First-principles data

At the RPBE-D3//r2SCAN+rVV10 level, HCHO adsorbed on α-cristobalite SiO2(101) with 4.9 single silanols per nm² (coverage 0.61 per nm², reacted: CH3O2 (with OH from the surface, on Si)) (remark: the same calculation in r2SCAN+rVV10 missed its lab check; other products may be lower) shows a reactive adsorption energy from the gas (negative if exothermic) of -0.71 eV.
According to r2SCAN+rVV10, N2O adsorbed on Si(100)-(2×1), with one Cl on each dimer atom (coverage 0.85 per nm², reacted: split into N2 (unbound) and O (on Si), 1 N-O bond opened) (remark: not checked against measurements; other products may be lower) has a reactive adsorption energy from the gas (negative if exothermic) of -4.78 eV.